First-principles data

crystal & symmetry & theory & remark & bulk/shear modulus ratio & longitudinal wave velocity [km s⁻¹] & transverse sound velocity [km s⁻¹] & average sound speed v_avg [km s⁻¹] & TD [K] & κph,min [W/mK] \\
\hline
LaSc4Zn5 & P4/mmm & r²SCAN & metallic, and in good metals electrons carry most of the heat & 1.81 & 4.85 & 2.73 & 3.04 & 335 & 0.78 \\
RbBrCl2 & R-3m & r²SCAN+rVV10 & - & 2.08 & 2.91 & 1.58 & 1.76 & 170 & 0.36 \\
Ba6RhPd2Pt & R3 & r²SCAN & metallic, and in good metals electrons carry most of the heat & 2.69 & 2.60 & 1.30 & 1.46 & 128 & 0.25 \\
TiCu6Zn & C2/m & r²SCAN & metallic, and in good metals electrons carry most of the heat & 2.76 & 5.21 & 2.58 & 2.89 & 373 & 1.1 \\